First-principles data

reaction NH* + O* → OH* + N* on Si-terminated CoSi2(111) precovered with 5.4 SiCl per nm², simulation cell of 1.12 nm² in the surface plane by r²SCAN+rVV10//rev-vdW-DF2 (remark: the same calculation in rev-vdW-DF2 missed its lab check on clean surfaces' barriers; the surface itself rearranges; the products may have a lower form, or attract; only an estimate, as no saddle converged; the top lies below the separated reactants or products) -> transition-state energy relative to the separately adsorbed products -0.32 eV
reaction H2* → 2 H* on Ru(10-15) precovered with 1.2 cymene per nm², 1.69 nm² cell, cymene: p-cymene by rev-vdW-DF2 (remark: this method missed its lab check on clean surfaces' barriers) -> transition-state energy relative to the separately adsorbed products 1.10 eV, saddle-point energy with respect to the gaseous reactant -0.77 eV